Simulation summary

At the r²SCAN level, ScAlN2 in P3m1 shows a mean atomic volume of 12.3 Å³/atom.
At the GGA-PBE level, SrCaHf2O6 in Fm-3m shows an effective mass of electrons of 0.51 m0.
According to GGA-PBE, Li2TiMoO6 in Pmm2 has a density of 3.336 g/cm^3, a nearest-neighbor distance averaged over all atoms of 1.821 Å, a unit cell dimension a of 3.742 Å, a lattice parameter b of 7.519 Å, a unit-cell edge length c of 4.488 Å and an average nearest-neighbor distance at the 5-coordinate Mo site of 1.862 Å.
At the PET-MAD-S 1.6 (machine-learned potential) level, Na6SbBi in P-6m2 (-1% uniaxial strain along [0001]) shows a mean atomic volume of 29.6 Å³/atom.